DFT-LDA predicts that Ge2Sb2S5 in P-3m1 (fixed Ge2Ga2S5 cell) (remark: doubtful) has a N(E) within ~0.2 eV of E_F of 0.084 states/eV per atom.